hydroxylated α-cristobalite SiO2(101) surface with a single-silanol density of 4.9 OH/nm², etch step (*CH2)(*O)2SiF + HF(g) + NH3(g) → (*O)2SiF2 + *CH3 + NH3(g) (HF breaking the Si-C back bond, with NH3 as the proton's relay; CH2 in place of one of the site's O neighbours), 1.63 nm² slab cell
functional: rev-vdW-DF2//r2SCAN+rVV10
remark: r2SCAN+rVV10 missed its lab check on barriers
activation barrier relative to the adsorbed state: 2.30 eV
saddle-point energy relative to the separated reactants: 0.79 eV
Ea,rev (from the adsorbed products): 1.71 eV

WS2 monolayer, one impact of a neutral 25 eV Ar atom, incidence angle 0° from the normal, aiming point displaced 0.1 Å from the centre of the widest gap between the outermost atoms, closest approach of the incident line 1.73 Å to one topmost S and 1.87 Å to another, substrate temperature 0 K, at the moment of largest force on the projectile
functional: PBEsol on r2SCAN geometries
remark: not checked against measurements; one trajectory, not a mean
potential energy referenced to the undisturbed surface and a distant projectile: 10.21 eV